DFT results

According to r2SCAN meta-GGA, cubic manganese hexafluorozirconate has a largest local moment of 4.25 μB, a magnetization of 0.00 T and an energy of the lowest non-ferromagnetic order relative to the ferromagnetic state of -2 meV per magnetic atom.